DFT results

* Sn3SSe5 (space group R3): r²SCAN+rVV10 m_e* 0.34 m₀